First-principles data

formula; symmetry; method; remark; result
Ca7Sn3N2; Cmmm; r2SCAN; -; "elastic constant C11 110 GPa; elastic constant C12 27.2 GPa; elastic constant C13 24.2 GPa; elastic constant C22 88.1 GPa; elastic constant C23 26.7 GPa; elastic constant C33 110 GPa"
YMg2Ni; Cmcm; r2SCAN; -; mean atomic volume 20.7 Å³/atom
Nb4GeB2As; P-6m2; r2SCAN; metallic, and in good metals electrons carry most of the heat; "B/G 1.72; speed of longitudinal sound waves 6.72 km s⁻¹; shear-wave speed c_s 3.85 km s⁻¹; average acoustic velocity 4.28 km s⁻¹; Debye temperature θ_D 517 K; lower limit of lattice thermal conductivity 1.3 W/m-K"
BOS; Pm; r2SCAN+rVV10; -; "elastic constant C11 30.0 GPa; elastic constant C12 2.9 GPa; elastic constant C13 14.0 GPa; elastic constant C22 541 GPa; elastic constant C23 3.0 GPa; elastic constant C33 32.1 GPa"
C14H15Cl2N3Zn; P-1; r2SCAN+rVV10; -; "mean net atomic charge of N from Bader analysis -1.33 e; mean net atomic charge of H from Bader analysis 0.07 e; mean net atomic charge of Zn from Bader analysis 1.18 e; mean net atomic charge of C from Bader analysis 0.22 e; mean net atomic charge of Cl from Bader analysis -0.68 e"
TaNb4Se2S2; C2/m; r2SCAN; -; calculated bandgap 0.00 eV
LaIn3Cl6; P21/c; r2SCAN+rVV10; -; "Cl 3p orbital occupancy per atom 5.4; DOS-weighted average of E − E_VBM over occupied Cl 3p states -2.68 eV"
RhPdCuSb; F-43m; r2SCAN; -; DOS(E_F) 0.55 per eV per atom
Sc4Se3S; Cmmm; r2SCAN; -; "R(450 nm) 9 %; R(550 nm) 50 %; R(633 nm) 60 %; R(650 nm) 61 %"
MgIn2O4; Cm; r2SCAN; -; mean atomic volume 12.6 Å³/atom
CaCo2P2; I4/mmm; r2SCAN; -; mean imaginary part of the interband dielectric function from 800 to 2500 nm 18
AcAgTeSe; R-3m; r2SCAN+rVV10 shifted to the HSE06 gap; -; "calculated blueshift of the absorption onset from the bandgap 0.41 eV; absorption threshold for vertical transitions at α = 10 μm⁻¹ 2.85 eV; absorption coefficient at 589 nm from direct transitions 0.32 per μm; maximum theoretical PV efficiency for a 0.5-micrometer-thick absorber (direct absorption only) 15.2 %"